Calculated properties

r2SCAN meta-GGA run on Cu2KS3 in Cmcm, no. 63, (131) surface finished: vacuum work function = 4.68 eV